Calculated properties

hydroxylated α-Al2O3 (0001) facet with bridge-bonded OH at a surface concentration of 15.3/nm², O atom (in C4H10AlO4; bonded to 2 O) of the adsorbed product of the step O-AlMe(OiPr)* + O3 → O-AlMe(OCMe2-OOOH)* (earlier: AlMe2(OiPr) monomer binds at O-H and loses Me as CH4), coverage = 0.73/nm2 by r²SCAN ΔSCF on r²SCAN+rVV10 geometries (remark: not checked against measurements; the product may have lower forms; less sure, as electrons probably drifted into a level that the hole pulls down) → core-level O 1s binding-energy shift relative to O bonded to 2 O in gaseous O3 -8.38 eV, final-state effect on the O 1s binding-energy shift with respect to O bonded to 2 O in gaseous O3 -2.21 eV
a-InGaO (In:Ga = 1:2), O atom (bonded to 1 In and 3 Ga; 3.75 Å from the defect) at an O vacancy holding two H (charge +2; as one H on metal and a hydroxyl; the missing O was bonded to 1 In and 2 Ga; nearest metals Ga at 1.9 Å, In at 2.2 Å, Ga at 2.5 Å, Ga at 2.8 Å and Ga at 3.6 Å) by r²SCAN (remark: such values missed their lab check; a learned potential made the glass) → nuclear quadrupole coupling constant C_Q of ¹⁷O 1.47 MHz, quadrupolar asymmetry 0.52
polar orthorhombic (Pca21) Hf0.5Zr0.5O2 with Mg on 3.12% of the cation sites and compensating vacancies on 1.56% of the O sites, (001) film at +3% biaxial strain, one quasi-random Zr16Hf15MgO63 cell, uniform polarization reversal with the polar and spacer layers swapping roles by HSE06 on r²SCAN+rVV10 geometries → calculated energy gap (at the transition state) 5.2 eV
interstitial N at the metastable form of the coincidence interface of Si-terminated NiSi2(111) with N-terminated TiN(111), one impurity atom per 0.88 nm², near-coincidence match of 7:12 surface cells, in-plane rotation 10.9°, misfit accommodated by straining TiN -2.8% and -2.8% by GGA-PBEsol (remark: the same calculation in r2SCAN missed its lab check; an idealized interface, with no sites tried inside the TiN; the clean interface may be only metastable; the fracture surfaces are metastable; the conductor would break within itself first) → Rice-Wang strengthening energy per solute atom (positive = strengthening, negative = embrittling), solute remaining on the NiSi2 surface -0.39 eV
NH2/NH-terminated β-Si3N4(0001) (6.0 NH2/nm², 6.0 NH/nm²), etch step (*N)2(*NH)SiBr + HF(g) + H2O(g) → (*N)2(*NH)SiF + HBr(g) + H2O(g) (HF replacing Br, with H2O as the proton's relay), A_cell = 1.50 nm² by r²SCAN+rVV10 (remark: a proton is already shared or passed in the adsorbed state; the saddle covers only part of the step) → ΔE_ZPE, adsorbed reactant to TS -0.03 eV
MoS2 monolayer missing one top S in every 16, etch step CH3Cl(g) → CH3 (near the surface, with no covalent bond to it) + Cl (on 3 Mo) (CH3Cl breaking its C-Cl bond), A_cell = 1.40 nm² by HSE06-D3(BJ)//r²SCAN+rVV10 (remark: not checked against measurements) → Ea (from the adsorbed state) 0.78 eV, energy of the transition state with respect to the infinitely separated reactants 0.41 eV, energy barrier for the reverse reaction 0.36 eV, overall reaction barrier, taken as the greatest climb from any state to one after it 0.78 eV
a-InGaZnO (In:Ga:Zn = 4:2:3), In atom (neighbours O at 2.11, 2.13, 2.19 and 2.23 Å; nearest metal Ga at 3.12 Å; 2.22 Å from the defect) with the most spin in its sphere at an O vacancy with one H 3.1 Å away (charge 0; as H on metal; the missing O was bonded to 1 In, 1 Ga and 2 Zn; the metals nearest to the vacant site are Zn at 1.9 Å, In at 2.2 Å, In at 2.4 Å, Ga at 2.7 Å and Ga at 3.4 Å) by HSE06 on r²SCAN geometries (remark: not checked against measurements; a learned potential made the glass; it may ionize in a larger cell; this method's Ga and In couplings were 30 to 70% too small in two measured radicals; the isotropic part lacks core polarization; this form is never the stable one in HSE06) → ¹¹⁵In isotropic hyperfine coupling constant 3489 MHz, smallest-magnitude principal value of the ¹¹⁵In hyperfine tensor 3415 MHz, principal value of A(¹¹⁵In) with the second-largest magnitude 3419 MHz, largest-magnitude eigenvalue of the In-115 hyperfine matrix 3633 MHz
SiHI3(ads) → SiHI2(ads) + I(ads) on HfSi(210) (Si termination, b < c < a setting) by harmonic transition-state theory on optB88-vdW//rev-vdW-DF2 (remark: the same calculation in rev-vdW-DF2 missed its lab check on barriers; it probably has a faster way to split; further bonds break past the saddle) → log10 of the reaction probability per gas-surface collision at 300 °C 0.0